First-principles data

compound; space group; functional; net spin moment [μB/atom]
Na2ReBr6; P-31m; r2SCAN+rVV10; 0.00
defect stannite ZnGa2Se4; -; DFT (r2SCAN); 0.00
RbCuO2; Cmcm; hybrid DFT (HSE06); 0.00
TaCuGa; Cmcm; DFT (r2SCAN); 0.00